First-principles data

monoclinic Hf$_{2}$SnSSe$_{5}$ (space group Cm), 2D slab, number of layers: 1
functional: rVV10
valence band maximum below the vacuum level: 5.98 eV

MoPt (space group Pmma), (110) surface, 7.0 Å film
functional: rMS-RPBEl
work function Φ: 4.45 eV

trigonal Nb$_{2}$Sn$_{2}$S$_{7}$Se (space group P3m1), bismuth atom occupying a niobium lattice site (Bi$_{Nb}$) (next to 3 S and 3 Se), 1/6 substitution
functional: PBEsol+DMFT
largest long-lived d-shell local moment in the paramagnetic state: 0.309 μ_B
max. instantaneous d moment: 1.703 μ_B

hexagonal GaAl$_{2}$C (space group P6$_{3}$/mmc), silicon atom occupying a gallium lattice site (Si$_{Ga}$), 5.56% Si doping
functional: r2SCAN
length of lattice vector a: 3.052 angstrom
c: 13.19 angstrom
average distance from the dopant site to its 12 nearest neighbors: 2.928 angstrom
relative variation of the volume per atom: -0.240 %

Ca4Au2Ge (space group R-3m), (10-11) surface, 4.3 Å film
functional: MACE-MPA-0 (machine-learned potential)
surface energy σ: 0.51 J/m2

monoclinic Bi$_{2}$Sb$_{4}$S$_{3}$Te$_{6}$ (space group Cm)
functional: PET-OMat-S+D3(BJ) (machine-learned potential)
volume: 29.7 Å3/atom

orthorhombic NbTe$_{5}$ (space group Cmcm), tantalum atom occupying a niobium lattice site (Ta$_{Nb}$), 1/6 substitution
functional: TM
remark: doubtful: it includes the strain energy of another functional's geometry
substitution energy E$_{sub}$: 0.38 eV

monoclinic Mo$_{3}$N$_{2}$ (space group C2/c), neutral vacant molybdenum site (Va$_{Mo}$), Mo-rich environment, 30 atoms per supercell
functional: r2SCAN
ΔE$_{f}$: 0.29 eV

(0001) hexagonal Mg$_{3}$BN$_{3}$ surface (space group P6$_{3}$/m), film 11.2 angstroms in thickness
functional: PBEsol+D3(BJ)
calculated E$_{gap}$: 2.02 eV

Ti4Ni2O (space group Fd-3m), Cu substituting for Ni, 1 in 8
functional: PBEsol+DMFT
largest long-lived d-shell local moment in the paramagnetic state: 0.386 μ_B
max. instantaneous d moment: 1.663 μ_B

orthorhombic HfVSn$_{2}$O$_{8}$ (space group Immm)
functional: vdW-DF2
remark: doubtful
electron effective mass m*: 5.64 m0

orthorhombic ordered In$_{0.75}$Ga$_{0.25}$P (space group I2$_{1}$2$_{1}$2$_{1}$), neutral vacant indium site (Va$_{In}$) (site 2 of 3), 32 atoms/cell
functional: PBEsol
average nearest-neighbor outward relaxation at the defect site: -0.239 angstrom
maximum atomic displacement in the host lattice: 0.286 angstrom

(11-20) rhombohedral HgIn$_{4}$P$_{4}$S surface (space group R3m), film 6.2 angstroms in thickness
functional: r2SCAN
surface energy σ: 0.66 J/m2

cubic U$_{3}$As$_{4}$ (space group I-43d), yttrium atom occupying a uranium lattice site (Y$_{U}$), 1/12 substitution
functional: HSE06
net magnetic moment of the simulation cell (spin only): 21 μ_B

YAsTe (space group Pnma), (001) surface, 8.0 Å film
functional: HSE06
remark: doubtful: it includes the strain energy of another functional's geometry
surface energy σ: 0.73 J/m2

austenite (Fe)
functional: r2SCAN
electronic density of states near the Fermi level (within about 0.4 eV): 0.865 states/eV per atom
spin polarization near the Fermi level: -66.92 %
maximum local spin moment: 2.930 μ_B
lab value: ordered moment 0.7 μB (γ, for Fe, neutron diffraction)

Ga7AlN5As3 (space group P3m1), Pb substituting for Ga (next to 1 N), 1 in 14
functional: r2SCAN
substitution energy E$_{sub}$: 3.81 eV

(001) monoclinic NaGaAs surface (space group C2/m), film 14.2 angstroms in thickness
functional: TASK
calculated E$_{g}$ (direct): 1.623 eV

tetragonal Pt$_{2}$CuZn (space group I4/mmm)
functional: PBEsol
lowest optical-branch frequency at the BZ center (negative for an imaginary mode): 99.76 cm-1

ZrIn2 (space group I41/amd), (001) surface, 6.8 Å film
functional: r2SCAN
surface energy σ: 1.13 J/m2

FeAuSb4 (space group P2/m)
functional: PBEsol
volume: 22.4 Å3/atom

monoclinic RhSbS$_{3}$ (space group P2$_{1}$/m), 2D slab, number of layers: 1
functional: HSE06+D3(BJ)
valence band maximum below the vacuum level: 5.54 eV

SrSnGe (space group P3m1)
functional: r2SCAN
length of lattice vector a: 4.345 angstrom
c: 5.399 angstrom

Sb2S3 (space group P21/m), sheet, 2 layers
functional: HSE06+D3(BJ)
valence band maximum below the vacuum level: 5.42 eV

monoclinic La$_{3}$Au$_{8}$In$_{3}$ (space group C2/m), neutral vacant gold site (Va$_{Au}$) (6-fold site), 28 atoms/cell
functional: PBEsol
electronic density of states near the Fermi level (within about 0.4 eV): 0.552 states/eV per atom

orthorhombic In$_{2}$BiSe$_{4}$ (space group Imma)
functional: PBEsol
volume: 29.1 Å3/atom

Sc2InAl2N5 (space group Imm2), (010) surface, 4.4 Å film
functional: HSE06
calculated E$_{gap}$: 2.69 eV

delafossite CuGaO2 (space group R-3m), (10-10) surface, 5.1 Å film
functional: r2SCAN+D4
surface energy σ: 1.68 J/m2

Ti3Nb3Ge2Si (space group P31m), neutral Nb-on-Ti antisite, 27-atom cell, from the pure elements
functional: optB88-vdW
remark: doubtful: it includes the strain energy of another functional's geometry
ΔE$_{f}$: 0.88 eV

scheelite-type LaAsO$_{4}$, antimony atom occupying an arsenic lattice site (Sb$_{As}$), 1/10 substitution
functional: HSE06
remark: doubtful: two programs disagree under PBEsol
substitution energy E$_{sub}$: 0.81 eV

(110) tetragonal Nb$_{5}$Cr$_{4}$Fe surface (space group P4/mmm), film 4.3 angstroms in thickness
functional: r2SCAN+rVV10
remark: doubtful: it includes the strain energy of another functional's geometry
surface energy σ: 2.54 J/m2

hexagonal Mg$_{3}$Ru$_{2}$Ga$_{3}$ (space group P-62m), neutral antisite gallium on the magnesium sublattice (Ga$_{Mg}$), 24 atoms/cell
functional: HISS
electronic density of states near the Fermi level (within about 0.4 eV): 0.359 states/eV per atom